DFT results

With transition-state theory on rev-vdW-DF2//r2SCAN+rVV10, we obtain for the reaction O-H* + Hf(MeCp)2Me2 → O-Hf(MeCp)2Me* + CH4 (Hf(MeCp)2Me2 = dimethylbis(methylcyclopentadienyl)hafnium) at a full inhibitor layer of (dimethylamino)trimethylsilane (bound by SiMe3(NMe2) + H* → SiC3H9* + C2H7N; 2.8 per nm²) on amorphous SiO2 surface with an OH density of 4.1 nm⁻² (1.45 nm² cell, gas at 10 Pa) (remark: not checked against measurements; from a constrained structure, not a true saddle; one patch of a glass that a learned potential made; the slab has a lower form; with estimated vibrations) a Arrhenius activation energy of the reaction from the adsorbed state (250 °C) of 2.43 eV, a log10 of the rate constant of the reaction from the adsorbed state in s⁻¹ (250 °C) of -11.2 and a log10 of the reaction probability per collision (250 °C) of -24.9.
Calculations on the reaction [C6H5N]H* + Hf(NMe2)4 → [C6H5N]Hf(NMe2)3* + HNMe2 (Hf(NMe2)4 = tetrakis(dimethylamido)hafnium) at a full inhibitor layer of aniline (bound by aniline + OH* → C6H6N* + H2O; 4.5 per nm²) on amorphous Al2O3 with 7.2 OH per nm² (1.11 nm² cell, gas at 10 Pa) with transition-state theory on r2SCAN+rVV10 (remark: not checked against measurements; from a constrained structure, not a true saddle; one patch of a glass that a learned potential made; the slab has a lower form; with estimated vibrations) yield a Arrhenius activation energy of the reaction from the adsorbed state (250 °C) of 5.00 eV, a log10 of the prefactor of the reaction from the adsorbed state in s⁻¹ (250 °C) of 9.9, a log10 of the rate constant of the reaction from the adsorbed state in s⁻¹ (250 °C) of -38.3 and a log10 of the reaction probability per collision (250 °C) of -51.5.